Calculated properties

When In3Ga2P3Sb2 (space group Imm2) is calculated with SevenNet-0 (machine-learned potential), the lowest optical phonon at the zone centre (negative if imaginary) is 30.80 cm⁻¹.

We ran MACE-MPA-0 (machine-learned potential) on monoclinic CuMn₂Se₄ (space group C2/m) and found that its shear modulus (Hill average) is 13.15 GPa, its Young's modulus (Hill average) is 36.18 GPa, its Poisson's ratio (Hill average) is 0.376, its longitudinal speed of sound in a polycrystal is 3.350 km/s, its transverse speed of sound in a polycrystal is 1.494 km/s and its elastic Debye temperature is 185.8 K.